DFT results

With r2SCAN, we obtain for monoclinic Cr3NaS5 (space group C2/m, monoclinic) a m*_DOS (electrons) of 2.6 m0, a N_c at room temperature of 1.1e+20 cm^-3, a splitting between the lowest CB and the next like-spin CB of 0.03 eV, an effective hole mass of 3.1 m0, a valence band DOS mass of 3.2 m0 and a VB effective density of states at room temperature of 1.4e+20 cm^-3.